Calculated properties

We ran r2SCAN on Cu3GeO2(PO4)2 (space group P21/m) and found that its electron effective mass for density of states calculations is 13 m_0, its effective density of states for electrons at T = 300 K is 1.2e+21 cm⁻³, its energy distance to the next-lowest conduction band with the same spin orientation is 0.00 eV, its hole eff. mass is 11 m_0, its hole DOS effective mass is 11 m_0 and its hole effective density of states (Nv) at 300 K is 9.2e+20 cm⁻³. When Na4CaP2 (space group R-3m) is calculated with r2SCAN, the electron effective mass for density of states calculations is 0.18 m_0, the effective density of states for electrons at T = 300 K is 1.9e+18 cm⁻³, the energy separation to the next conduction band is 1.41 eV, the hole eff. mass is 0.83 m_0, the hole DOS effective mass is 2.7 m_0 and the hole effective density of states (Nv) at 300 K is 1.1e+20 cm⁻³. When Cs4CaPu3O12 (space group Im-3m) is calculated with r2SCAN, the electron effective mass for density of states calculations is 9.2 m_0, the effective density of states for electrons at T = 300 K is 7e+20 cm⁻³, the energy distance to the next-lowest conduction band with the same spin orientation is 0.00 eV, the opposite-spin CB edge relative to the overall CB minimum is 1.20 eV, the hole eff. mass is 1.4 m_0 and the hole DOS effective mass is 1.2 m_0. When C7H7BrSe (space group Pna2_1) is calculated with r²SCAN+rVV10, the electron effective mass for density of states calculations is 3.8 m_0, the effective density of states for electrons at T = 300 K is 1.9e+20 cm⁻³, the energy separation to the next conduction band is 0.00 eV, the hole eff. mass is 6.2 m_0, the hole DOS effective mass is 7.8 m_0 and the hole effective density of states (Nv) at 300 K is 5.4e+20 cm⁻³. When LaCuSnSe3 (space group Cmcm) is calculated with r²SCAN+rVV10, the electron effective mass for density of states calculations is 1.7 m_0, the effective density of states for electrons at T = 300 K is 5.5e+19 cm⁻³, the energy separation to the next conduction band is 0.00 eV, the hole eff. mass is 1.2 m_0, the hole DOS effective mass is 2.1 m_0 and the hole effective density of states (Nv) at 300 K is 7.6e+19 cm⁻³. When Mg2Ti3O8 (space group C2/m) is calculated with r2SCAN, the electron effective mass for density of states calculations is 2.2 m_0, the effective density of states for electrons at T = 300 K is 8.1e+19 cm⁻³, the energy separation to the next conduction band is 0.20 eV, the hole eff. mass is 1.6 m_0, the hole DOS effective mass is 3.7 m_0 and the hole effective density of states (Nv) at 300 K is 1.8e+20 cm⁻³. When ZnSe (space group P63mc) is calculated with r2SCAN, the electron effective mass for density of states calculations is 0.13 m_0, the effective density of states for electrons at T = 300 K is 1.2e+18 cm⁻³, the energy separation to the next conduction band is 0.59 eV, the hole eff. mass is 1.0 m_0, the hole DOS effective mass is 1.7 m_0 and the hole effective density of states (Nv) at 300 K is 5.4e+19 cm⁻³. When ZnSe (zincblende, F-43m) is measured, the hole mass is 0.6 m_e. We ran r2SCAN on TlH2PO4 (space group P21/c) and found that its electron effective mass for density of states calculations is 2.4 m_0, its effective density of states for electrons at T = 300 K is 9.3e+19 cm⁻³, its energy separation to the next conduction band is 0.00 eV, its hole eff. mass is 2.5 m_0, its hole DOS effective mass is 3.3 m_0 and its hole effective density of states (Nv) at 300 K is 1.5e+20 cm⁻³. We ran r²SCAN+rVV10 on CsInSnCl6 (space group P312) and found that its electron effective mass for density of states calculations is 1.3 m_0, its effective density of states for electrons at T = 300 K is 3.7e+19 cm⁻³, its energy separation to the next conduction band is 0.77 eV, its hole eff. mass is 23 m_0, its hole DOS effective mass is 18 m_0 and its hole effective density of states (Nv) at 300 K is 2e+21 cm⁻³. We ran r²SCAN+U on SrCaMn2O6 (space group Cmmm) and found that its electron effective mass for density of states calculations is 2.4 m_0, its effective density of states for electrons at T = 300 K is 9.3e+19 cm⁻³, its energy distance to the next-lowest conduction band with the same spin orientation is 0.00 eV, its hole eff. mass is 1.5 m_0, its hole DOS effective mass is 2.6 m_0 and its hole effective density of states (Nv) at 300 K is 1.1e+20 cm⁻³. When K3ScCl6 (space group P2_1/c) is calculated with r²SCAN+rVV10, the electron effective mass for density of states calculations is 12 m_0, the effective density of states for electrons at T = 300 K is 1.1e+21 cm⁻³, the energy separation to the next conduction band is 0.00 eV, the hole eff. mass is 5.8 m_0, the hole DOS effective mass is 5.3 m_0 and the hole effective density of states (Nv) at 300 K is 3.1e+20 cm⁻³. We ran r2SCAN on TlMn(SeO4)2 (space group C2/m) and found that its electron effective mass for density of states calculations is 7.6 m_0, its effective density of states for electrons at T = 300 K is 5.2e+20 cm⁻³, its energy distance to the next-lowest conduction band with the same spin orientation is 1.76 eV, its hole eff. mass is 10 m_0, its hole DOS effective mass is 13 m_0 and its hole effective density of states (Nv) at 300 K is 1.1e+21 cm⁻³.